Calculated properties

| compound | case | theory | remark | C_Q(¹⁷O) [MHz] |
|---|---|---|---|---|
| amorphous InGaZnO4 (cooled at 270 K/ps) | O atom (bonded to 2 Ga and 2 Zn; 3.08 Å from the defect) at an O vacancy holding two H (charge +2; as one H on metal and a hydroxyl; the missing O was bonded to 3 Zn; nearest metals Zn at 1.8 Å, Zn at 2.2 Å, Zn at 2.5 Å, Zn at 3.2 Å and In at 3.7 Å) | HSE06 on r2SCAN geometries | such values missed their lab check; a learned potential made the glass | -3.08 |